Simulation summary

| Crystal | Symmetry | Method | DOS at E_F [per eV per atom] |
|---|---|---|---|
| Pd3Se2 | C2/c | r2SCAN | 0.70 |
| Sr2CaPt4In3 | P-4m2 | r2SCAN | 0.50 |
| InV4Se8 | R-3m | r2SCAN | 0.40 |
| TaPd4Zn5 | P4/mmm | r2SCAN | 0.30 |
| BaCdSb2 | I4/mmm | r2SCAN+rVV10 | 0.15 |
| MgIr | Pm-3m | r2SCAN | 0.75 |
| Mg2NbPt9 | P4/mmm | r2SCAN | 0.73 |
| CrCo3 | Pmmn | r2SCAN | 0.72 |
| MnSbTe3 | Pnma | r2SCAN+rVV10 | 0.26 |
| Ta5Nb4In2 | C2/m | r2SCAN | 0.96 |
| Ti2MoP2 | P4/mbm | r2SCAN | 0.52 |
| Pt2NiIn | P4/mmm | r2SCAN | 0.52 |
| La3Rh7Zn2 | R-3m | r2SCAN | 0.45 |
| Y4ScTe5 | I4/mmm | r2SCAN+rVV10 | 0.46 |
| Sc4TiCu5 | P4/mmm | r2SCAN | 0.63 |
| WIr2Al8 | Immm | r2SCAN | 0.15 |
| ordered ScIn0.5Al0.5 | Pmmm | r2SCAN | 0.51 |
| Rh2IrPt6 | P-1 | r2SCAN | 1.38 |
| HfNiAl2 | Cmcm | r2SCAN | 0.34 |
| Mg2AgAl | Amm2 | r2SCAN | 0.30 |
| HfIrGa2 | Cmcm | r2SCAN | 0.34 |
| Mg2Cu7Al12 | P-6 | r2SCAN | 0.25 |
| MgPt6Zn5 | Immm | r2SCAN | 0.22 |
| NbVSb4 | Cm | r2SCAN | 0.16 |
| Cs3Cr2Se4 | C2/c | r2SCAN+rVV10 | 0.23 |
| La3Pt8Zn | R3m | r2SCAN | 0.41 |
| ThCoBN | P4/nmm | r2SCAN | 0.36 |
| LiPaPt6 | P4/mmm | r2SCAN | 0.70 |
| La4Pt3Te | P6_3/mmc | r2SCAN | 0.19 |
| Sc2Rh | Fd-3m | r2SCAN | 1.02 |
| ScPdCuGa | F-43m | r2SCAN | 0.48 |
| ErNi10Si2 | P4/nmm | r2SCAN | 0.76 |